Simulation summary

crystal & space group & system & method & remark & result \\
\hline
orthorhombic GeSi₅ & Cmc2₁ & - & HSE06+D3 & - & calculated E_g^dir 1.32 eV; calculated E_g (with SOC) 0.85 eV; volumetric mass density 2.96 g/cc; energy above the convex hull of competing phases 19 meV atom⁻¹ \\
monoclinic CdCl₂·H₂O & C2/m & - & HSE06+D3 & - & calculated E_g^dir 1.67 eV; calculated E_g (with SOC) 1.52 eV; volumetric mass density 3.28 g/cc; energy above the convex hull of competing phases 58 meV atom⁻¹ \\
Ir2NbGa & P4/nmm & - & r2SCAN & - & formation energy per atom -0.4 eV/atom \\
(112̄0)-oriented rhombohedral RaTiO₃ surface & R3m & - & r²SCAN+rVV10 & - & specific surface energy 1.2 J/m² \\
hexagonal Re₇CN₂ & P6₃/mmc & - & r2SCAN & - & bulk elastic modulus 415 GPa \\
trigonal La₁₆Al₇N₁₂ & P3̄m1 & - & LDA & - & calculated E_gap 0.0 eV \\
tetragonal SrAu₂O₂ & I4₁/amd & - & r2SCAN & - & calculated E_gap 1.8 eV \\
(112̄4)-oriented hexagonal ordered MgW₀.₅Mo₀.₅N₂ surface & P6̄m2 & - & r2SCAN & - & specific surface energy 3.1 J/m² \\
K3LuF6 & Ia-3 & (111) surface & r²SCAN+rVV10 & - & specific surface energy 0.4 J/m² \\
(112̄0)-oriented rhombohedral Fe₅Co₄Si surface & R3̄m & - & r2SCAN & - & work function 4.8 eV \\
(010)-oriented orthorhombic CaLa₃Co₄Al₈ surface & Cmcm & - & RPBE & on (010), next to Al, Ca, Co and La & dissociative adsorption barrier of gas-phase N₂ (RPBE) 0.39 eV; RPBE energy barrier for N₂ dissociation from the molecularly adsorbed state 1.12 eV; E_TS for N₂ dissociation in RPBE 0.39 eV; RPBE dissociative adsorption energy of N₂ (adjacent fragments) -0.72 eV \\
orthorhombic Pt₂AgAu₃ & Amm2 & - & r2SCAN & - & volumetric mass density 18.04 g/cc; energy above the convex hull of competing phases 65 meV atom⁻¹; cohesive energy 4.06 eV/atom; DOS at E_F 0.30 per eV per atom \\